Calculated properties

We ran a mean-field microkinetic model on r2SCAN+rVV10//rev-vdW-DF2 (worse than guessing on published processes) on three-step thermal ALD of TiN with TiCl4, NH3 and H2 pulses, in that order, on TiN(100) with mixed N–Ti termination (doses: 10 Pa for 2 s then 100 Pa for 10 s then 100 Pa for 10 s, with 5 s purges) (remark: this model missed its lab check; the model lacks some of a nitride's states, so a lack of growth may be false; no growth of TiN; that may be false, as this functional puts deposition too far uphill) and found that its net growth per cycle (GPC) of N at 400 °C is 0.00 atoms/nm² and its net growth per cycle (GPC) of Ti at 400 °C is 0.00 atoms/nm².
When TaN thermal ALD with an AB sequence of Ta(CH3)3Cl2 and (CH3)3CNH2 on N-terminated ε-TaN(10-11) (doses: 10 Pa for 2 s then 100 Pa for 10 s, with 5 s purges) is calculated with a mean-field microkinetic model on rev-vdW-DF2 (worse than guessing on published processes) (remark: this model missed its lab check; the model lacks some of a nitride's states, so a lack of growth may be false; growth from the precursor alone may be false; the model has no sink for the precursor's carbon, so any that stays limits growth; no growth of TaN, with solid C favoured; that may be false, as this functional puts deposition too far uphill), the net growth per cycle (GPC) of N at 400 °C is 0.00 atoms/nm² and the net growth per cycle (GPC) of Ta at 400 °C is 0.00 atoms/nm².